Computed values

compound  symmetry  case  method  density of states within about 0.2 eV of the Fermi level [states/eV per atom]
rhombohedral CGaMo<sub>2</sub>  R3m  (11-20) face, 4.5 Å film  GGA-PBEsol  0.721
monoclinic C<sub>2</sub>HfN<sub>3</sub>Ti<sub>4</sub>  C2/m  (001) face, 9.7 Å film  GGA-PBEsol  0.381
hexagonal AlAuTi  P6<sub>3</sub>/mmc  (11-20) face, 8.8 Å film  DFT-LDA  1.038
tetragonal AlLa<sub>5</sub>Mg<sub>4</sub>  P4/mmm  -  HSE12s  0.886